Computed values

cubic diamond (C), vacancy-H pair (V$_{\mathrm{C}}$–H$_{\mathrm{i}}$), lowest-energy configuration for each charge state | DD-r2SCAN | lowest principal elastic dipole moment at charge 0 (positive sign: defect expands the lattice): 2.7 eV | P$_{2}$ (q = 0), elastic dipole tensor eigenvalue with P$_{1}$ ≤ P$_{2}$ ≤ P$_{3}$ (positive for expansion): 8.1 eV | largest principal value of the elastic dipole tensor in charge state 0 (positive for lattice expansion): 11.5 eV
CH$_{2}$CCHCCH adsorbate on Mo(111) | optB88-vdW//rev-vdW-DF2 (remark: the same calculation in rev-vdW-DF2 missed its lab check on binding energies) | harmonic Gibbs free energy of adsorption at 10 Pa and 200 °C: -3.44 eV | harmonic Gibbs free energy of adsorption at 10 Pa and 300 °C: -3.12 eV | harmonic Gibbs free energy of adsorption at 10 Pa and 400 °C: -2.79 eV
SiC (space group P6$_{3}$mc), polytype 4H, tensile axis [10$\bar{1}$0], other σ$_{ij}$ = 0 | r²SCAN | ΔV/V$_{0}$ at 1% tensile strain: 0.7 % | ΔV/V$_{0}$ at 2.5% tensile strain: 1.9 % | ΔV/V$_{0}$ at 5% tensile strain: 3.8 % | ΔV/V$_{0}$ at 7.5% tensile strain: 5.8 % | ΔV/V$_{0}$ at 10% tensile strain: 7.9 % | ΔV/V$_{0}$ at 12.5% tensile strain: 10.1 %
gaseous AlCl3, name: aluminium trichloride | r2SCAN-D4//ωB97X-D3(BJ) (remark: this method's mean absolute error is over its lab check's limit) | IP_vert: 11.13 eV
(0001)-oriented wurtzite-type AlN between Ru(0001) electrodes at zero bias, 6 cation planes thick, hcp Ru strained to fit the film, abrupt single-domain model | r2SCAN+rVV10 (remark: this method missed its lab check; the film is so thin that its interfaces distort its middle; sensitive to the k-mesh; includes any change in the interface's bonding) | change in electron barrier height on polarisation reversal (pointing away from the electrode minus towards it): -0.15 eV | Δφ$_{Bn}$ on switching P from pointing toward the electrode to pointing away from it, scaled to the thick-film limit: -0.15 eV | effective screening length λ: -0.005 Å
adsorbate-free Ru(0001), O atom (in OH; bonded to H, and to 3 Ru of the surface) of the adsorbed product of the step H2O → OH* + H* (H2O dissociates at a bond to H), surface coverage 0.99 nm⁻² | RPBE ΔSCF on r2SCAN+rVV10 geometries (remark: not checked against measurements; the product may have lower forms) | O 1s binding energy shift relative to O bonded to 2 H in gas-phase H$_{2}$O, with the work function of the adsorbate-free surface added: -3.57 eV
gas-phase ion-pair formation e⁻ + InMe2(OH) → InMe2⁺ + OH⁻ + e⁻ | r2SCAN-D4//ωB97X-D3(BJ) (remark: not checked against measurements) | reaction threshold energy from thermochemistry at 0 K: 8.13 eV
Sb-doped ZnO (P63mc, 2.08% of Zn sites substituted, 8.8×10²⁰ cm⁻³), periodically repeated neutral impurity with 3m point symmetry, at the pure host's r2SCAN lattice constants, SOC not included | LAK on r2SCAN geometries (remark: not checked against measurements; another form is close in energy, and other methods may prefer it) | E$_{F}$ − E$_{CBM}$ of the pure host at equal electron concentration with a homogeneous compensating background charge: 1.026 eV
2H-MoS$_{2}$ (space group P6$_{3}$/mmc), interstitial H, 2H polytype, at the measured lattice, charge 0, Cs symmetry, local vibrational mode: the highest of 3, mainly a stretch of S-H | HSE | harmonic vibrational frequency: 2246 cm^-1
second intermediate in the aqueous cleavage of the Si-O bond of SiF3-OGe(OH)3 (a cluster model of SiGe's oxide) by acid hydrolysis with H3O⁺, 3 further explicit waters, etchant at 1 mol/L, associative path; at this point: adduct | B3LYP-D4/C-PCM | d(Si–O) for the bond to the leaving group: 1.654 Å
β-Ga$_{2}$O$_{3}$ (space group C2/m), In-vacancy pair (In$_{\mathrm{Ga}}$–V$_{\mathrm{Ga}}$), lowest-energy configuration for each charge state | HSE (remark: the supercell may bias an open shell's anisotropy; not checked against measurements) | lowest principal value of the force dipole tensor at defect charge q = -2, Fermi level at the top of the valence band (positive when it dilates the crystal): -3.1 eV | elastic dipole tensor, middle principal component, q = -2, E$_{F}$ at VBM, positive if the defect expands the lattice: 13.2 eV | highest elastic dipole principal value for the defect with charge -2, Fermi level at the top of the valence band (expansion positive): 17.6 eV
phosphosilicate glass with one P to eight Si (modelled as Si32P4O74), reaction Si-O + HCl → Si-Cl + H-O of one molecule with one Si-O bond, at one 1.61 Å bond picked as typical, with the attacked Si bonded to 4 O, and the leaving O to 2 Si at an angle of 158° to the bond | transition-state theory on r2SCAN+rVV10 (remark: not checked against measurements; the glass is a bond-switching model; no tunnelling or back reaction) | log10(A/s⁻¹) at 25 °C (ZPE term included in A): 11.5 | log₁₀ of the elementary-step rate constant in s⁻¹ once the molecule has reached the bond, at 400 °C: -4.6 | log10 of the reaction rate per bond in s⁻¹ at 400 °C, in equilibrium with the gas at 1 bar: -9.5 | log10(A/s⁻¹) at 400 °C (ZPE term included in A): 11.7 | log₁₀ of the elementary-step rate constant in s⁻¹ once the molecule has reached the bond, at 900 °C: 2.4 | log10 of the reaction rate per bond in s⁻¹ at 900 °C, in equilibrium with the gas at 1 bar: -3.2
CH4 adsorbed on Si-terminated Mo3Si(110) | r2SCAN+rVV10//rev-vdW-DF2 (remark: the same calculation in rev-vdW-DF2 missed its lab check on binding energies) | harmonic Gibbs free energy of adsorption at 10 Pa and 200 °C: 0.62 eV | harmonic Gibbs free energy of adsorption at 10 Pa and 300 °C: 0.77 eV | harmonic Gibbs free energy of adsorption at 10 Pa and 400 °C: 0.92 eV
RuF5* + AlH2* → RuF4* + AlH2F* on RuAl(100) (Al termination) | optB88-vdW//rev-vdW-DF2 (remark: the same calculation in rev-vdW-DF2 missed its lab check) | reaction barrier referenced to the separately adsorbed reactants: 0.88 eV
amorphous In-Ga-Zn oxide (In:Ga:Zn = 1:3:2), O atom (bonded to 2 In, 1 Ga and 1 Zn; 3.91 Å from the defect) at an O vacancy (charge +2; the missing O was bonded to 1 In and 2 Ga; nearest metals Ga at 2.2 Å, In at 2.6 Å, Ga at 3.0 Å, Zn at 3.4 Å and In at 3.5 Å) | r²SCAN (remark: such values missed their lab check; a learned potential made the glass; includes a lasting rearrangement of the glass) | electric quadrupole coupling constant C_Q of the O-17 nucleus: -2.82 MHz | η (EFG): 0.32
cluster of 5 In atoms on Al(111), most stable configuration found, no reaction with the surface | GGA-PBEsol (remark: the same calculation in r2SCAN+rVV10 missed its lab check) | per-atom dissociation energy of the supported cluster into isolated adatoms: 0.23 eV | per-atom atomisation energy of the adsorbed cluster into gas-phase atoms, leaving the clean slab: 2.74 eV | energy cost of dividing into two surface-bound clusters with 3 and 2 atoms: 0.45 eV
a-Ga-Zn-O (cation ratio Ga:Zn = 1:5), Zn atom (bonded to 4 O; 2.79 Å from the defect) at interstitial H (charge -1; as H on metal; nearest metals Zn at 1.6 Å, Zn at 2.7 Å, Zn at 2.8 Å, Zn at 3.0 Å and Zn at 3.2 Å) | r²SCAN (remark: not checked against measurements; a learned potential made the glass; usually not the lowest form at this charge; includes a lasting rearrangement of the glass; without the cell's charged background, about 0.2 eV higher per unit of positive charge; with the core hole its sign may differ) | initial-state Zn 1s core-level binding energy shift relative to the Zn average in the defect-free film: -0.32 eV | change in the atom's initial-state Zn 1s binding energy on introducing the defect: 0.06 eV
β-Si3N4(0001) with 6.0 NH2 and 6.0 NH per nm², surface N atom (bonded to 2 H and Si, and to Ta of the adsorbate; donating 2 H bonds to N; level with the adsorbate-free surface's top heavy atom) beside intact adsorbed TaF5, coverage 0.67 per nm² | HSE06 ΔSCF on r2SCAN+rVV10 geometries (remark: its lab check passed, but had no case like this) | N 1s XPS binding energy referred to the vacuum level of the surface before adsorption and calibrated to a single measured peak: 403.03 eV | N 1s chemical shift referenced to the substrate's own N 1s line: 2.60 eV
self-trapped holes (a peroxide at charge +2) in amorphous In-Ga oxide (In:Ga = 1:5), on atoms within a few Å of an O site at the top of the valence band, originally bonded to Ga at 1.77 Å, Ga at 1.81 Å, Fermi level at the conduction band minimum, against the perfect film | DD-PBE0 (remark: a learned potential made the glass; not checked against measurements, and a related check on crystals missed; one site in one model) | energy required to form the defect in charge state +2: 4.99 eV
freestanding (001)-oriented tetragonal Hf$_{0.5}$Zr$_{0.5}$O$_{2}$ (P42/nmc) thin film with a thickness of 6 cation layers, indices based on a 3.6 × 3.6 × 5.2 Å unit cell, layered Hf/Zr ordering, 2 adsorbed NH$_{3}$ per face, 26 Å² surface cell | r2SCAN+rVV10 (remark: not checked against measurements; it may have no barrier to the lower form; sensitive to the arrangement of H; only metastable; the k-mesh can miss a band edge) | energy from the valence band maximum to the vacuum level (average of both surfaces): 4.39 eV
Ni2In3 (space group P-3m1), r2SCAN structure | LAK | ρλ along the a axis at constant λ: 13.5 ×10⁻¹⁶ Ω m² | ρλ along the c axis at constant λ: 21.2 ×10⁻¹⁶ Ω m² | ρ$_{0λ}$ from the directionally averaged conductivity in the constant-mean-free-path approximation: 15.3 ×10⁻¹⁶ Ω m²
fluorinated monoclinic HfO2(001), with 7.6 bridging F per nm², etch step HF(g) → F (on 1 Hf) + H (on 1 O) (HF splitting its H-F bond, starting over Hf and O), A = 1.06 nm² per surface cell | ωB97M-V//r2SCAN+rVV10 (remark: not checked against measurements; the surface is metastable, as it has a lower form) | reaction energy from the separated reactants to the product: -1.66 eV
gas-phase reaction SnCl3(OtBu) → SnCl3(OH) + Me2C=CH2 | CCSD(T)//PBE0-D3(BJ) (remark: not checked against measurements) | ΔH$_{rxn}$ at 298 K: 68.3 kJ mol⁻¹
methylated amorphous SiO2 (a model of SiOCH), with 2.8 Si-CH3 and 1.4 OH per nm², reaction Ru(dmbd)(CO)3 → Ru(dmbd)(CO)2* + CO (Ru(dmbd)(CO)3 = tricarbonyl(2,3-dimethylbutadiene)ruthenium) at a full inhibitor layer of bis(dimethylamino)dimethylsilane (bound by SiMe2(NMe2)2 + H* → SiC4H12N* + C2H7N; 0.7 per nm²), 1.45 nm² cell | rev-vdW-DF2//r2SCAN+rVV10 (remark: not checked against measurements; a spectator ligand has slipped on or left its metal; one patch of a glass that a learned potential made; the slab may have a lower form) | reaction energy including product desorption, relative to the separated reactants: 2.40 eV
the aqueous cleavage of the Si-N bond of Si(NH2)2F-NHSiH3 (a cluster model of silicon nitride) by HF with H3O⁺, 3 further explicit waters, etchant at 1 mol/L, its parts already together, associative path | LC-ωPBE-D3(BJ)/SMD//B3LYP-D4 (remark: this method missed its lab check) | ΔG$_{RC}$ relative to isolated reactants (T = 25 °C): -13.3 kJ mol⁻¹ | ΔG(separated reactants → TS1) for Si-F formation with 3 H transfers at 25 °C: -3.7 kJ mol⁻¹ | relative free energy ΔG of the adduct IM1 at 25 °C (separated reactants taken as zero): -94.0 kJ mol⁻¹ | Gibbs energy of the Si–O bond-forming transition state (TS2) at 25 °C measured from the reactants at infinite separation: -81.8 kJ mol⁻¹ | ΔG(IM2) relative to isolated reactants (adduct, T = 25 °C): -112.2 kJ mol⁻¹ | Gibbs free energy of the third intermediate (adduct) relative to the separated reactants at 25 °C: -98.2 kJ mol⁻¹
Au (space group Fm-3m), in tension along [111], other stresses relaxed | r²SCAN (remark: past the first instability in r2SCAN) | transverse strain along [1$\bar{1}$0] at 7.5% tensile strain: -2.4 % | transverse strain along [1$\bar{1}$0] at 10% tensile strain: -3.0 % | transverse strain along [1$\bar{1}$0] at 12.5% tensile strain: -3.5 % | transverse strain along [1$\bar{1}$0] at 15% tensile strain: -4.0 % | transverse strain along [1$\bar{1}$0] at 16.7% tensile strain: -4.2 % | transverse strain along [1$\bar{1}$0] at 17.5% tensile strain: -4.3 %
hydroxylated MgO(111) with 1.1 of its 13.1 bridging OH groups per nm² replaced by Cl, reaction OH(surface) + 1/2 Cl2(g) → Cl(surface) + 1/2 O2(g) + 1/2 H2(g), A = 0.92 nm² per surface cell | HSE06//r2SCAN+rVV10 (remark: not checked against measurements) | mean reaction energy between zero coverage and this coverage: 1.23 eV
non-crystalline In–Ga–Zn oxide with [In]:[Ga]:[Zn] = 3:1:2, O atom (bonded to 2 In, 1 Ga and 1 Zn at 1.93 to 2.31 Å), pristine structure from quench run 1 | r2SCAN with semicore states (remark: such values missed their lab check; a learned potential made the glass; the sign means little, as η is near 1) | electric quadrupole coupling constant C_Q of the O-17 nucleus: 4.47 MHz
Si, Al-Li pair (Al$_{\mathrm{Si}}$–Li$_{\mathrm{i}}$), charge 0, atom: Li with 1 Al at 2.44 Å and 9 Si at 2.48 to 2.78 Å, part of the defect | PBEsol ΔSCF on r2SCAN geometries (remark: such values missed their lab check, which had only other elements; one k-point can split like atoms by about 0.3 eV) | ΔE$_{B}$(Li 1s) relative to Li_i (q = +1): -0.48 eV
Pb$_{3}$Ba (space group R$\bar{3}$m), at the r2SCAN equilibrium geometry | PBEsol + Boltzmann transport with a constant mean free path (remark: the same calculation in r2SCAN missed its lab check; so anisotropic that a polycrystal's value can lie far from the mean) | single-band carrier concentration at 295 K from the absolute value of the mean R$_{H}$: 1.20 ×10²² cm⁻³ | Hall mobility μ$_{H}$ at 295 K per nanometer of mean free path: 2.44 cm²/Vs
bare Co(0001), reaction HfCl4 → HfCl3* + Cl* at a full inhibitor layer of butanethiol (bound by BuSH → C4H9S* + ½ H2; 6.1 per nm²), less one molecule per cell,, 1.47 nm² cell, gas at 10 Pa | transition-state theory on optB88-vdW//r2SCAN+rVV10 (remark: not checked against measurements; from a constrained structure, not a true saddle; the product can fall back, so it assumes a further step that takes 1 s; the top may be a constrained point on the way into the layer; with estimated vibrations) | log10 of the net rate per site in s⁻¹ at 150 °C, for this reaction in the absence of competing ones: -10.0 | log10 of the net rate per site in s⁻¹ at 250 °C, for this reaction in the absence of competing ones: -10.5 | log10 of the net rate per site in s⁻¹ at 350 °C, for this reaction in the absence of competing ones: -10.8
tetragonal (P42/nmc) Hf0.5Zr0.5O2 with Ge on 6.25% of the cation sites, clamped to the polar phase's (111) plane at 0% biaxial strain, in its own lowest orientation, one quasi-random Hf15Zr15Ge2O64 cell | DFT-LDA (remark: the same calculation in r2SCAN+rVV10 missed its lab check) | average clamped static dielectric constant: 38.5 | static ε$_{zz}$ at fixed strain, z along the film normal and the fourfold axis at about 55° to z: 38.2 | lowest principal static dielectric constant at constant strain: 20.4 | ε$_{2}$^S (static, ε$_{1}$^S ≤ ε$_{2}$^S ≤ ε$_{3}$^S, principal values): 46.2 | highest principal static relative permittivity at constant strain: 48.9